Simulation summary

crystal, space group, method, m(V) [μB]
Co2Ti3V(PO4)6, P1, r2SCAN+U, 1.50